With r2SCAN+U, we obtain for NiFeOF3 in P21 a maximum on-site magnetic moment of 3.83 μB, a magnetisation μ0M of 0.00 T and an energy advantage of parallel spin alignment over the best alternative arrangement of -115 meV per magnetic atom.
Experimentally, Fe3Pt (Pm-3m) has an ordered moment of 2.7 μB (ordered fcc, for Fe) and a saturation moment per atom of 2.2 μB (Cu3Au (L1_2) type, ordered, extrapolated to 0 K, magnetization). With DFT (PBE), we obtain for L12 Fe3Pt a maximum on-site magnetic moment of 2.75 μB, a magnetisation μ0M of 1.89 T, a magnitude of the spin polarization at the Fermi level of 65 % and an energy advantage of parallel spin alignment over the best alternative arrangement of 39 meV per magnetic atom.